Computed values

r2SCAN meta-GGA predicts that monoclinic La2MnZrS6 [P21/c] (at 300 K) has a lattice thermal conductivity κL in the a direction of 1.4 W m-1 K-1, a lattice thermal conductivity along the b axis of 1.6 W m-1 K-1 and a lattice thermal conductivity along [001] of 1.5 W m-1 K-1.